In2Au4BiSb (Amm2) (1 + 1 superlattice) was studied in r²SCAN+D4 (remark: doubtful: it includes the strain energy of another functional's geometry), where its E_form equals -0.1 eV/atom.

Within RPA@r²SCAN, Ir₂LiSi (Fm3̄m, #225) is found to have an E_form of -0.7 eV/atom.

Within MACE-MPA-0 (machine-learned potential), In₂Cu₂PtPdZr₂ (P4̄m2, #115) (superlattice period 1 + 1) is found to have an E_form of -0.5 eV/atom.

Within HSE06, Pd₂V (Immm, #71) (remark: doubtful: it includes the strain energy of another functional's geometry) is found to have an E_form of -0.3 eV/atom.

Within r²SCAN, ordered Zr₀.₅Ti₀.₅NiPd (Cmm2, #35) (superlattice period 2 + 2) is found to have an E_form of -0.5 eV/atom.

ordered AlSb₀.₅As₀.₅ (Cmmm, #65) (superlattice period 3 + 3) was studied in HSE06, where its E_form equals -0.4 eV/atom.

ZnMnSr₂O₂SeS (P3m1, #156) (superlattice period 2 + 2) was studied in r²SCAN, where its E_form equals -2.1 eV/atom.

Within r²SCAN, YLiMg₂ (P4/mmm, #123) (superlattice period 3 + 3) is found to have an E_form of -0.1 eV/atom.

AgHf (P4/nmm, #129) was studied in PBEsol, where its E_form equals -0.1 eV/atom.

BaS3 (Aea2) was studied in LDA (remark: doubtful: it includes the strain energy of another functional's geometry), where its E_form equals -1.2 eV/atom.

CrC (P63/mmc) was studied in PET-OMat-S (machine-learned potential), where its E_form equals 0.0 eV/atom.

Within HSE06, Pb₂MgCaP₄ (I4̄, #82) (superlattice period 3 + 3) is found to have an E_form of -0.2 eV/atom.

ordered Hf₀.₅Ti₀.₅Ir (Pmma, #51) (superlattice period 4 + 4) was studied in r²SCAN, where its E_form equals -1.0 eV/atom.

Within TM, ordered W₀.₅Mo₀.₅Ru (P4/mmm, #123) (remark: doubtful: it includes the strain energy of another functional's geometry) is found to have an E_form of 0.1 eV/atom.

ordered HfRuSi₀.₅Ge₀.₅ (P6̄m2, #187) (superlattice period 2 + 2) was studied in HSE06, where its E_form equals -0.7 eV/atom.

KCsCAs₂ (C2/m, #12) (superlattice period 4 + 4) was studied in r²SCAN+D3(BJ), where its E_form equals -0.1 eV/atom.

CdTi2C (R-3m) was studied in PET-OMAD-S (machine-learned potential), where its E_form equals -0.6 eV/atom.

Ir₃Co₃Ti₂ (R3̄m, #166) (superlattice period 2 + 2) was studied in SOGGA, where its E_form equals -0.5 eV/atom.

Pd₅Ni₅Fe₂ (Pmmm, #47) (superlattice period 1 + 1) was studied in r²SCAN-L (remark: doubtful: it includes the strain energy of another functional's geometry), where its E_form equals 0.0 eV/atom.

Within HSE06, LaZrScSi (C2/m) (2 + 2 superlattice) (remark: doubtful: it includes the strain energy of another functional's geometry) is found to have an E_form of -0.5 eV/atom.

Ru₂Al₂Cu (P4/m, #83) (superlattice period 1 + 1) was studied in SCAN (remark: doubtful: it includes the strain energy of another functional's geometry), where its E_form equals -0.5 eV/atom.

In the lab, IrSi (Pnma) shows a formation enthalpy of -134 kJ/mol (298 K). MnP-type iridium monosilicide (Pnma, #62) was studied in MACE-MPA-0 (machine-learned potential), where its E_form equals -0.7 eV/atom.

ZnHf₂N (R3̄m, #166) was studied in WC (remark: doubtful: it includes the strain energy of another functional's geometry), where its E_form equals -1.1 eV/atom.

AlNiCoTa (F4̄3m, #216) (superlattice period 1 + 1) was studied in HSE06, where its E_form equals -0.3 eV/atom.